Computed values

Within r2SCAN on HSE06 geometries, a manganese atom occupying a gallium lattice site (Mn(Ga)) in InGaZnO4 (P2/m, No. 10) (Ga and Zn ordered in rows, charge +2, spin 1, about Cs symmetry, nucleus: In with 6 O at 2.15 to 2.34 Å, 3.61 Å from the atom with the most spin) is found to have a ¹¹⁵In nuclear quadrupole coupling constant of 222 MHz and a Voronoi atomic spin population ρ of 0.003 electrons.
Within r2SCAN on HSE06 geometries, S on O's site in bixbyite In2O3 (Ia-3) (charge +1, spin 1/2, about C1 symmetry, nucleus: In with 5 O at 2.08 to 2.34 Å and 1 S at 2.36 Å, 2.36 Å from the atom with the most spin) (remark: this charge is never the stable one) is found to have a ¹¹⁵In nuclear quadrupole coupling constant of -202 MHz and a Voronoi atomic spin population ρ of -0.001 electrons.